Computed values

At the r2SCAN level, NaPuS2 (sodium plutonium sulfide) [R-3m, no. 166] shows a magnitude of the Pu spin magnetic moment with spin-orbit coupling of 4.56 Bohr magnetons and a total spin mag. moment incl. SO coupling of 4.85 μB per formula unit.
According to r2SCAN, intermetallic MnRh4Ir [Cmmm, no. 65] has a magnitude of the Mn spin magnetic moment with spin-orbit coupling of 3.55 Bohr magnetons, a magnitude of the Ir spin magnetic moment with spin-orbit coupling of 0.17 Bohr magnetons and a total spin mag. moment incl. SO coupling of 2.13 μB per formula unit.
According to r2SCAN, intermetallic TaVPt6 [P4/mmm, no. 123] has a magnitude of the V spin magnetic moment with spin-orbit coupling of 2.00 Bohr magnetons and a total spin mag. moment incl. SO coupling of 2.19 μB per formula unit.
According to r²SCAN+U, AmVSiO5 [P-1, no. 2] has a magnitude of the Am spin magnetic moment with spin-orbit coupling of 5.21 Bohr magnetons and a magnitude of the V spin magnetic moment with spin-orbit coupling of 1.43 Bohr magnetons.
According to r2SCAN, LaCm4N5 [I4] has a magnitude of the Cm spin magnetic moment with spin-orbit coupling of 6.21 Bohr magnetons and a total spin mag. moment incl. SO coupling of 27.29 μB per formula unit.
At the r²SCAN+U level, Sr3CuTa2O9 (strontium copper tantalum oxide) [C2/m, no. 12] shows a magnitude of the Cu spin magnetic moment with spin-orbit coupling of 0.75 Bohr magnetons.
At the r²SCAN+U+rVV10 level, K2TlCrBr6 (potassium thallium chromium bromide) [P2_1/c, no. 14] shows a magnitude of the Cr spin magnetic moment with spin-orbit coupling of 2.94 Bohr magnetons.
At the r2SCAN level, intermetallic V2Rh3Pt4 [C2/m, no. 12] shows a magnitude of the V spin magnetic moment with spin-orbit coupling of 0.60 Bohr magnetons, a magnitude of the Rh spin magnetic moment with spin-orbit coupling of 0.17 Bohr magnetons and a total spin mag. moment incl. SO coupling of 0.71 μB per formula unit.